Within PBEsol, HgZn3Te4 (Pmm2) is found to have an average volume per atom of 29.4 A^3/atom.
NbO$_{4}$Sc (C2/m) was studied in HSE06+BSE, where its binding energy E$_{b}$ of the lowest-energy direct exciton equals 0.774 eV, its lowest optically allowed excitonic transition energy equals 4.551 eV and its index of refraction at 589 nm (excitons included) equals 2.175.
Within HSE06, WSnS2Se2 (P-3m1) (remark: doubtful: it includes the strain energy of another functional's geometry) is found to have an enthalpy of formation of -0.30 eV per atom.
Ir$_{7}$Ti (Fm-3m) (-1% equibiaxial strain in (001)) was studied in PBEsol, where its lowest q = 0 optical phonon frequency ν$_{opt}$ (minus sign if imaginary) equals 103.8 cm-1.
Within PET-OMat-S (machine-learned potential), GaAl2PAs2 (I-4m2) is found to have a lowest q = 0 optical phonon frequency ν$_{opt}$ (minus sign if imaginary) of 80.41 cm-1.
Within r²SCAN+rVV10, Co$_{3}$NiSi$_{2}$ (P-4m2) is found to have a DOS within ~0.4 eV of E$_{F}$ of 0.951 states/eV per atom.
Within r²SCAN+rVV10, SeSn (Fmm2) (4 GPa) is found to have a lowest q = 0 optical phonon frequency ν$_{opt}$ (minus sign if imaginary) of 41.57 cm-1.
Ca2HfZrAs4 (P2/m) was studied in PBEsol, where its bulk elastic modulus equals 78 GPa.
Within DSH, BaO$_{6}$P$_{2}$ (P-31m) is found to have a calculated E$_{g}$ of 8.61 eV.
Within MS2, PTe$_{2}$Y$_{3}$ (P-3m1) is found to have an enthalpy of formation of -1.59 eV per atom.
TiMoGeC3 (P3m1) was studied in r2SCAN, where its enthalpy of formation equals 0.15 eV per atom.
Within PET-OMAD-S (machine-learned potential), RbTe (Pbam) (remark: without LO-TO splitting) is found to have a highest optical phonon frequency at Γ of 156 cm-1.
Within PBEsol, MoNbAl2 (P4/mmm) (on the lattice of TiNbAl2) is found to have a DOS within ~0.2 eV of E$_{F}$ of 0.725 states/eV per atom, a ħω_p (directional average) of 6.543 eV, a ħω_p,ab of 6.704 eV, a Drude plasma frequency for light polarized along c of 6.209 eV, a mean ρ$_{0}$ × λ over crystal directions of 7.783 10⁻¹⁶ Ω m² and an ab-plane ρ × λ of 7.105 10⁻¹⁶ Ω m².
Within HSE06, BiCoS (Pmn2$_{1}$) (+2.25% biaxial strain in (010), no Poisson relaxation) (remark: doubtful) is found to have a calculated minimum vertical band gap of 0.648 eV.
As$_{2}$Ca$_{2}$CsRb (P4mm) was studied in HSE06, where its calculated E$_{g}$ equals 1.98 eV.
Within HSE06, C$_{2}$SiTi (P3m1) (12 GPa) is found to have a calculated E$_{g}$ of 1.68 eV.
Within PBEsol+DMFT, Ti6Ga2C (P4/mmm) is found to have a largest persistent d-electron local moment in the paramagnet of 0.334 Bohr magnetons, a largest unscreened (instantaneous) d-shell local moment of 1.677 Bohr magnetons and a m*/m$_{band}$ of 1.284.
Within LDA, CuZr2 (C2/m) is found to have a DOS within ~0.2 eV of E$_{F}$ of 1.013 states/eV per atom.
Within r2SCAN, Ge$_{13}$Pb (I-4m2) is found to have a lowest q = 0 optical phonon frequency ν$_{opt}$ (minus sign if imaginary) of 32.85 cm-1, an average lattice thermal conductivity at 300 K of 17.06 W m⁻¹ K⁻¹, a κ$_{lat}$ ⊥ c at 300 K of 21.71 W m⁻¹ K⁻¹ and an isotropic average of the lattice thermal conductivity tensor at 300 K in the absence of isotopic disorder of 18.59 W m⁻¹ K⁻¹.
Within r2SCAN, K3NaSiCN4 (Cm) is found to have a calculated E$_{g}$ of 1.43 eV.
Within LDA, K$_{2}$O$_{2}$Zn (I4/mmm) is found to have an average volume per atom of 18.4 A^3/atom.
CdIn2O4 (P-42m) was studied in HSE06, where its enthalpy of formation equals -1.23 eV per atom.
Within r2SCAN, Pb$_{4}$SSe$_{2}$Te (P2/m) is found to have a calculated E$_{g}$ of 0.48 eV.
Ba$_{2}$CuF$_{2}$O$_{2}$ (I4/mmm) (+1.8% shear, axes [110] and [001]) was studied in r²SCAN+D3(BJ), where its calculated E$_{g}$ equals 0.00 eV.